{"compound": "the reaction C2* → 2 C* on Si-terminated hexagonal MoSi2(10-11)", "method": "harmonic transition-state theory on optB88-vdW//rev-vdW-DF2", "remark": "the same calculation in rev-vdW-DF2 missed its lab check on barriers; the surface itself rearranges; a lower path, on which other bonds change too, may exist", "lg(k_fwd/s⁻¹) at 200 °C": -8.7, "lg(k_fwd/s⁻¹) at 300 °C": -4.8, "lg(k_fwd/s⁻¹) at 400 °C": -2.0, "log10 of the reverse rate coefficient in s⁻¹ per surface site at 300 °C, for unit coverages of the reacting species": -9.6}